| Compound | Symmetry | System | Method | Remark | Result |
|---|---|---|---|---|---|
| CoAsO4 | Pnc2, no. 30 | neutral cobalt-site vacancy, 48-atom cell | DD-PBE0 | doubtful | calculated largest energy gap near the Fermi level 1.113 eV |
| Sc4SbS2 | Cmcm, no. 63 | - | OFR2 | - | atomic volume 20.0 Å3/atom |
| LaRh4Ge2 | P4_2/mnm, no. 136 | neutral lanthanum-site vacancy, 28-atom cell, from the pure elements | rMS-RPBEl | doubtful: it includes the strain energy of another functional's geometry | energy of formation 3.93 eV |
| chalcopyrite ZnSnP2 | I-42d | Cu substituting for Sn, 1 in 8 | HSE | doubtful: it includes the strain energy of another functional's geometry | energy of substitution 2.84 eV |
| Sr4N2HBr | R-3m | S substituting for N, 1 in 8 | HSE | doubtful: it includes the strain energy of another functional's geometry | energy of substitution -1.32 eV |
| ordered TiS0.5Te1.5 | Pm, no. 6 | antimony replacing tellurium (site 2 of 3), 1 in 12 | HSE06+D3(BJ) | - | average DOS within approximately ±0.4 eV of the Fermi level 0.219 states/eV per atom |
| In6As5Sb | P-4m2, no. 115 | zinc replacing indium (site 3 of 3), 8.33% Zn | HSE | - | calculated largest energy gap near the Fermi level 0.254 eV; calculated HOMO-LUMO energy gap ΔEHL 0.000 eV |
| RbLuO2(11-20) surface | P6_3/mmc, no. 194 | 5.1 Å film | vdW-DF-C09 | doubtful: it includes the strain energy of another functional's geometry | specific surface energy 1.39 J/m2 |